Simulation summary

Mo in Im-3m, Pd on Mo's site at the 1/2⟨111⟩ edge dislocation, Burgers vector 1/2⟨111⟩, line along ⟨112⟩, glide plane (110), one defect per 7.7 Å of line | GGA-PBEsol (remark: the same calculation in r2SCAN missed its lab check in other metals) | Eb to the dislocation, positive if attractive: 0.98 eV